Computed values

Formula, Space group, Functional, Magnetic moment per atom [Bohr magnetons per atom]
Li1 Mg1 Rh1 Zn1, "F-43m, #216", DFT-PBEsol, 0.00